First-principles data

r2SCAN run on Y3Pd2AgIn3 [P-62m] finished: CIELAB lightness L* = 78, a* = -2, CIELAB yellow-blue coordinate b* = 6, CIELAB chroma = 6
r2SCAN run on ReFeP [Pnma] finished: CIELAB lightness L* = 81, a* = -1, CIELAB yellow-blue coordinate b* = 5, CIELAB chroma = 5
r2SCAN+rVV10 run on La2LuSe3 [P-3m1] finished: CIELAB lightness L* = 65, a* = 8, CIELAB yellow-blue coordinate b* = 22, CIELAB chroma = 23
r2SCAN run on Yb5Pt3 [P63/mcm] finished: CIELAB lightness L* = 81, a* = -3, CIELAB yellow-blue coordinate b* = 2, CIELAB chroma = 4
r2SCAN run on SrMg2ZnIn [I4mm] finished: CIELAB lightness L* = 85, a* = -3, CIELAB yellow-blue coordinate b* = 13, CIELAB chroma = 13
r2SCAN run on Ni4CuGa3 [P4/mmm] finished: CIELAB lightness L* = 76, a* = 3, CIELAB yellow-blue coordinate b* = 3, CIELAB chroma = 4
r2SCAN run on PtGa2Al6 [Immm] finished: CIELAB lightness L* = 81, a* = -1, CIELAB yellow-blue coordinate b* = -10, CIELAB chroma = 10
r2SCAN run on Au3In2Sn2 [C2/m] finished: CIELAB lightness L* = 89, a* = 0.00, CIELAB yellow-blue coordinate b* = -2, CIELAB chroma = 2
r2SCAN+rVV10 run on LaIn3Bi2 [C2/c] finished: CIELAB lightness L* = 86, a* = 1, CIELAB yellow-blue coordinate b* = 3, CIELAB chroma = 3
r2SCAN run on ZrFe4Zn8 [I4/mmm] finished: CIELAB lightness L* = 78, a* = 0.00, CIELAB yellow-blue coordinate b* = -1, CIELAB chroma = 1
r2SCAN run on La2MgAlN [P4/mmm] finished: CIELAB lightness L* = 76, a* = 0.00, CIELAB yellow-blue coordinate b* = 1, CIELAB chroma = 1
r2SCAN run on Sc2Co3Cu [R-3m] finished: CIELAB lightness L* = 80, a* = 1, CIELAB yellow-blue coordinate b* = 3, CIELAB chroma = 3
r2SCAN run on Mg4Ir2GeSi [P-6m2] finished: CIELAB lightness L* = 76, a* = 0.00, CIELAB yellow-blue coordinate b* = 0.00, CIELAB chroma = 0.00
r2SCAN run on La2Ag4In5 [Immm] finished: CIELAB lightness L* = 83, a* = -2, CIELAB yellow-blue coordinate b* = 8, CIELAB chroma = 8
r2SCAN run on LaPdGaGe2 [I-4m2] finished: CIELAB lightness L* = 80, a* = -3, CIELAB yellow-blue coordinate b* = 1, CIELAB chroma = 3
r2SCAN run on UGeSe [I4/mmm] finished: CIELAB lightness L* = 68, a* = 4, CIELAB yellow-blue coordinate b* = 6, CIELAB chroma = 7
r2SCAN run on Y4Mg3Ru [P4/mmm] finished: CIELAB lightness L* = 76, a* = 1, CIELAB yellow-blue coordinate b* = 1, CIELAB chroma = 2
r2SCAN run on Ca2Zn7In [P-4m2] finished: CIELAB lightness L* = 86, a* = -6, CIELAB yellow-blue coordinate b* = 11, CIELAB chroma = 13
r2SCAN run on Sc2Ru5SnB2 [P4/mbm] finished: CIELAB lightness L* = 69, a* = 1, CIELAB yellow-blue coordinate b* = -7, CIELAB chroma = 7
r2SCAN+rVV10 run on PtTe2 [P63mc] finished: CIELAB lightness L* = 77, a* = 2, CIELAB yellow-blue coordinate b* = -5, CIELAB chroma = 5
r2SCAN run on NiPt3 [Pmm2] finished: CIELAB lightness L* = 86, a* = 1, CIELAB yellow-blue coordinate b* = 5, CIELAB chroma = 5
r2SCAN run on Er5Ge3C [P63/mcm] finished: CIELAB lightness L* = 72, a* = -3, CIELAB yellow-blue coordinate b* = -3, CIELAB chroma = 4
r2SCAN run on SrMg5Au2 [Immm] finished: CIELAB lightness L* = 89, a* = 0.00, CIELAB yellow-blue coordinate b* = 3, CIELAB chroma = 3
r2SCAN run on Hf2Pd3Au3 [R32] finished: CIELAB lightness L* = 78, a* = 0.00, CIELAB yellow-blue coordinate b* = 4, CIELAB chroma = 4